Simulation summary

Crystal & Space group & Case & Theory & Remark & Result \\
\hline
alpha-quartz SiO₂ & - & complex of N replacing O and interstitial F, charge +1, spin 1/2, about C1 symmetry, nucleus: Si with 3 O at 1.58 Å and 1 N at 1.84 Å, 1.84 Å from the atom with the most spin & DD-PBE0 on HSE06 geometries & the isotropic part lacks core polarization & ²⁹Si a_iso 27.7 MHz; ²⁹Si anisotropic HFCC A_aniso (A∥ = A_iso + 2A_aniso) 0.43 MHz \\
a-InGaZnO₄ (cooling rate 270 K/ps) & - & Ga atom (neighbours O at 1.84, 1.86 and 1.87 Å; H at 1.59 Å; nearest metal Zn at 2.93 Å; 1.59 Å from the defect) at an O vacancy holding one H (charge -1; as H on metal; the missing O was bonded to 2 In, 1 Ga and 1 Zn; nearest metals Ga at 1.8 Å, Zn at 1.9 Å, In at 2.3 Å, In at 3.5 Å and In at 3.6 Å) & HSE06 ΔSCF on r2SCAN geometries & not checked against measurements; a learned potential made the glass; metals trap two of the electrons, and in HSE06 such forms are almost never as stable as charge +1; includes a lasting rearrangement of the glass; without the cell's charged background, about 0.2 eV higher per unit of positive charge & Ga 2p core-level binding energy shift relative to the Ga average in the defect-free film -0.18 eV \\
Ru & Fm-3m, no. 225 & shear displacement of 1/6[11-2] across the (111) slip plane, beside an intrinsic fault, as in twinning & PBEsol on r2SCAN geometries & not checked against measurements & γ_usf above the defect-free crystal, relaxed only along the plane normal 241 mJ/m²; γ at the end point of the slip curve, zero at the perfect crystal, atoms relaxed only perpendicular to the slip plane -403 mJ/m² \\
Si(111), with one H on each top Si atom & - & etch step (*Si)GeF3 + HF(g) → *SiH + GeF4(g) (HF breaking the last Ge-Si back bond), 1.15 nm² cell & HSE06-D3(BJ)//r2SCAN+rVV10 & its k-points omit Γ, so the gap may be too wide & theoretical pre-reaction bandgap of the thin slab with surface states 1.85 eV; highest occupied orbital energy of the initial slab on the absolute vacuum scale -6.23 eV; vacuum-referenced lowest unoccupied eigenvalue of the slab prior to the step -4.38 eV; theoretical electronic band gap of the thin slab in the transition structure, with surface states included 1.86 eV; theoretical thin-slab band gap including surface states after the reaction step and removal of any gaseous product 1.85 eV; vacuum-aligned highest occupied level of the product slab, free of gaseous products -5.27 eV \\